Calculated properties

r2SCAN run on amorphous oxide of In and Ga in the atomic ratio 1:5, O atom (bonded to 3 Ga; 3.05 Å from the defect) (the higher in shift of 2 such) at an O vacancy (charge 0; the missing O was bonded to 3 Ga; nearest metals Ga at 1.5 Å, Ga at 1.6 Å, Ga at 2.3 Å, In at 3.1 Å and Ga at 3.4 Å) (remark: not checked against measurements; a learned potential made the glass; with the core hole its sign may differ) finished: initial-state contribution to the O 1s binding energy shift from the average over O atoms in the defect-free film = 1.03 eV, initial-state O 1s core-level shift (CLS) from the same atom's binding energy in the pristine structure = 0.37 eV
r2SCAN run on amorphous Ga2O3, O atom (bonded to 3 Ga; 2.69 Å from the defect) at an O vacancy holding two H (charge 0; as two H on metals; the missing O was bonded to 3 Ga; nearest metals Ga at 1.8 Å, Ga at 1.8 Å, Ga at 2.5 Å, Ga at 3.1 Å and Ga at 3.5 Å) (remark: not checked against measurements; a learned potential made the glass; with the core hole its sign may differ) finished: initial-state contribution to the O 1s binding energy shift from the average over O atoms in the defect-free film = -0.34 eV, initial-state O 1s core-level shift (CLS) from the same atom's binding energy in the pristine structure = 0.00 eV
r2SCAN run on amorphous InGaZnO4, O atom (bonded to 3 Ga and 1 Zn; 3.10 Å from the defect) at an O vacancy holding two H (charge 0; as two H on metals; the missing O was bonded to 2 In, 1 Ga and 1 Zn; nearest metals Ga at 2.1 Å, In at 2.2 Å, Zn at 2.3 Å, In at 2.5 Å and Zn at 3.2 Å) (remark: not checked against measurements; a learned potential made the glass; with the core hole its sign may differ) finished: initial-state contribution to the O 1s binding energy shift from the average over O atoms in the defect-free film = 0.26 eV, initial-state O 1s core-level shift (CLS) from the same atom's binding energy in the pristine structure = 0.05 eV
r2SCAN run on amorphous oxide of In and Ga in the atomic ratio 2:1, O atom (bonded to 4 In; to 3 In without the defect; 3.80 Å from the defect) at an O vacancy holding one H (charge -1; as H on metal; the missing O was bonded to 3 In and 1 Ga; nearest metals In at 1.7 Å, Ga at 2.2 Å, In at 2.2 Å, Ga at 2.5 Å and Ga at 3.5 Å) (remark: not checked against measurements; a learned potential made the glass; metals trap two of the electrons, and in HSE06 such forms are almost never as stable as charge +1; without the cell's charged background, about 0.2 eV higher per unit of positive charge; with the core hole its sign may differ) finished: initial-state contribution to the O 1s binding energy shift from the average over O atoms in the defect-free film = -0.24 eV, initial-state O 1s core-level shift (CLS) from the same atom's binding energy in the pristine structure = 0.36 eV